Simulation summary

* a-La$_2$Si$_2$O$_7$, reaction La-O + H2S → La-SH + H-O of one molecule with one La-O bond, at one 2.51 Å bond picked as typical, with the attacked La bonded to 8 O, and the leaving O to 1 Si and 3 La at angles of 103°, 106° and 118° to the bond, before the molecule comes: r2SCAN+rVV10 (remark: a learned potential made the glass) Bader charge on the attacked La atom 2.25 e, Bader charge on the leaving O atom -1.53 e
* a-LaAlO$_3$, reaction La-O + HBr → La-Br + H-O of one molecule with one La-O bond, at one 2.43 Å bond picked as typical, with the attacked La bonded to 8 O, and the leaving O to 4 La at angles of 103°, 105° and 110° to the bond, in the product: r2SCAN+rVV10 (remark: a learned potential made the glass; other bonds change too; the molecule falls apart with no barrier; the attacked bond doesn't fully break) Bader charge on the attacked La atom 2.09 e, Bader charge on the leaving O atom -1.36 e, AIM charge on the bromine atom from the reactant molecule -0.66 e, q$_{Bader}$(transferred H) 0.58 e